Computed values

## WMn₂ (No. 227), Fe_Mn, 1 out of 16
r2SCAN results
unit-cell parameter a: 6.625 Å
average bond length at the dopant site (6 nearest neighbors): 2.355 Å
volume change per atom: -0.203 %

## InSbTe₂, two-dimensional crystal
PBEsol results
unit-cell parameter a: 4.417 Å
unit cell dimension b: 4.430 Å
thickness between the outermost atoms: 9.263 Å

## LiYCu₂P₂, (101̄0) slab, with a thickness of about 14 Å
PBEsol results
unit-cell parameter a: 3.936 Å
unit cell dimension b: 6.474 Å
mean nearest-neighbor separation: 2.384 Å
thickness between the outermost atoms: 12.47 Å

## MnFe (No. 187), Mo_Fe, 1 out of 18
r2SCAN results
unit-cell parameter a: 2.461 Å
c lattice constant: 3.922 Å
average bond length at the dopant site (12 nearest neighbors): 2.503 Å
volume change per atom: 1.752 %

## Cd₂HgSe₃ (No. 146), Zn_Cd (site 2 of 2), 1 out of 8
r2SCAN results
unit-cell parameter a: 7.481 Å
c lattice constant: 21.18 Å
average bond length at the dopant site (4 nearest neighbors): 2.479 Å
volume change per atom: -2.006 %

## perovskite strontium stannate (No. 62), Cr_Sn, 1 out of 8
r2SCAN results
unit-cell parameter a: 5.685 Å
unit cell dimension b: 8.036 Å
c lattice constant: 5.695 Å
average bond length at the dopant site (6 nearest neighbors): 1.955 Å
volume change per atom: -1.870 %

## V2GaC (P63/mmc), Al substituting for V, 1 in 16
r2SCAN results
unit-cell parameter a: 2.916 Å
c lattice constant: 12.84 Å
average bond length at the dopant site (3 nearest neighbors): 2.052 Å
volume change per atom: 0.474 %

## ZnTe (zinc telluride) (No. 216), Hf_Zn, 1 out of 16
r2SCAN results
unit-cell parameter a: 6.148 Å
average bond length at the dopant site (4 nearest neighbors): 2.798 Å
volume change per atom: 1.737 %

## In₃Ga₄AlSb₈ (No. 6)
r2SCAN results
unit-cell parameter a: 7.727 Å
unit cell dimension b: 4.449 Å
c lattice constant: 14.76 Å

## ZrTiSe4 (P2/m), Gd substituting for Zr, 1 in 4
rVV10 results
unit-cell parameter a: 6.034 Å
unit cell dimension b: 3.752 Å
c lattice constant: 6.527 Å
average bond length at the dopant site (6 nearest neighbors): 2.843 Å
volume change per atom: 1.595 %

## Sc2AgAl2 (P4/mbm), Au substituting for Ag, 1 in 6
r2SCAN results
unit-cell parameter a: 6.707 Å
c lattice constant: 4.341 Å
average bond length at the dopant site (4 nearest neighbors): 2.593 Å
volume change per atom: -0.420 %

## L12 LaSn3 (Pm-3m)
PBEsol results
unit-cell parameter a: 4.731 Å
expt.: a = 4.77 Å (L1_2)

## Rb5AuO2Po (P4/mmm)
HSE06 results
unit-cell parameter a: 5.727 Å
c lattice constant: 9.588 Å

## Hf₃Ir₅B₂ (No. 127), Pd_Ir (12-fold site), x_Pd = 10%
r2SCAN results
unit-cell parameter a: 9.198 Å
c lattice constant: 3.413 Å
average bond length at the dopant site (2 nearest neighbors): 2.389 Å
volume change per atom: 0.304 %

## Mn₁₄FeCo (No. 123), Ti_Mn (site 1 of 5), 1 out of 28
PBEsol results
remark: doubtful
unit-cell parameter a: 4.942 Å
c lattice constant: 6.971 Å
average bond length at the dopant site (12 nearest neighbors): 2.574 Å
volume change per atom: 1.284 %

## Tl₂ReCl₆ (No. 225), Te_Cl, 1 out of 24
r2SCAN results
remark: not the ground state
unit-cell parameter a: 9.944 Å
average nearest-neighbor distance at the doped site: 2.544 Å
volume change per atom: 1.395 %

## GeSbF₅ (No. 1), Bi_Sb (site 1 of 2), 1 out of 4
rVV10 results
unit-cell parameter a: 6.043 Å
unit cell dimension b: 5.885 Å
c lattice constant: 7.170 Å
average bond length at the dopant site (5 nearest neighbors): 2.315 Å
volume change per atom: -0.994 %

## CrRu₂Sn (No. 166), substitutional vanadium impurity at the Cr site, 1 out of 8
r2SCAN results
unit-cell parameter a: 4.382 Å
c lattice constant: 10.72 Å
average bond length at the dopant site (8 nearest neighbors): 2.657 Å
volume change per atom: 0.189 %

## SnBiSbTe₄, two-dimensional crystal
r2SCAN results
unit-cell parameter a: 4.386 Å
unit cell dimension b: 7.606 Å
thickness between the outermost atoms: 11.19 Å

## Sr2RuZnO6 (C2/m)
r2SCAN results
unit-cell parameter a: 9.629 Å
unit cell dimension b: 5.553 Å
c lattice constant: 5.620 Å

## Ta₂CrRu (No. 225), Mn_Ru, 1 out of 8
r2SCAN results
unit-cell parameter a: 6.222 Å
average bond length at the dopant site (8 nearest neighbors): 2.659 Å
volume change per atom: -0.713 %

## enargite-type Cu₃SbS₄, Ge_Cu (site 2 of 2), 1 out of 12
r2SCAN results
unit-cell parameter a: 7.536 Å
unit cell dimension b: 6.632 Å
c lattice constant: 6.329 Å
average bond length at the dopant site (4 nearest neighbors): 2.257 Å
volume change per atom: 2.063 %

## Si7C (Pm), P substituting for Si (site 5 of 7), 3.57% P
r2SCAN results
unit-cell parameter a: 6.004 Å
unit cell dimension b: 3.652 Å
c lattice constant: 6.287 Å
average bond length at the dopant site (4 nearest neighbors): 2.277 Å
volume change per atom: -0.580 %

## KCrS₂ (potassium chromium disulfide) (No. 160), Zn_Cr, 1 out of 7
r2SCAN results
unit-cell parameter a: 3.646 Å
c lattice constant: 21.48 Å
average bond length at the dopant site (6 nearest neighbors): 2.537 Å
volume change per atom: 0.550 %

## Cs₂MoOF₅, (100) slab, film thickness ~10 Å, {110}-oriented with respect to the parent cubic axes
PBEsol results
unit-cell parameter a: 6.440 Å
unit cell dimension b: 9.043 Å
mean nearest-neighbor separation: 2.150 Å
thickness between the outermost atoms: 9.021 Å

## Pd₁₃In₃ (No. 38)
r2SCAN results
unit-cell parameter a: 8.145 Å
unit cell dimension b: 7.598 Å
c lattice constant: 8.144 Å

## NpAsTe (No. 129), Sb_Te, x_Sb = 12.5%
PBEsol results
unit-cell parameter a: 4.060 Å
c lattice constant: 8.630 Å
average bond length at the dopant site (5 nearest neighbors): 3.082 Å
volume change per atom: -0.499 %

## NbRh₂Pt (No. 123), substitutional vanadium impurity at the Nb site, 1 out of 8
r2SCAN results
unit-cell parameter a: 3.918 Å
c lattice constant: 3.829 Å
average bond length at the dopant site (12 nearest neighbors): 2.722 Å
volume change per atom: -0.796 %

## Mn₂Au₃Al (No. 99)
r2SCAN results
unit-cell parameter a: 3.436 Å
c lattice constant: 8.400 Å
density: 12.19 g/cm3
mean nearest-neighbor separation: 2.707 Å
min. internuclear distance: 2.684 Å

## beta-magnesium molybdate, Au_Mg (site 2 of 2), 1 out of 4
HSE06 results
unit-cell parameter a: 10.42 Å
unit cell dimension b: 9.187 Å
c lattice constant: 7.295 Å
average bond length at the dopant site (6 nearest neighbors): 2.244 Å
volume change per atom: 4.005 %

## CaPd3Au2 (P6/mmm), Pt substituting for Pd, 11.1% Pt
r2SCAN results
unit-cell parameter a: 5.395 Å
c lattice constant: 4.515 Å
average bond length at the dopant site (8 nearest neighbors): 2.717 Å
volume change per atom: 0.126 %

## CuFeSe₂ (copper iron selenide) (No. 111)
r2SCAN results
unit-cell parameter a: 5.530 Å
c lattice constant: 5.450 Å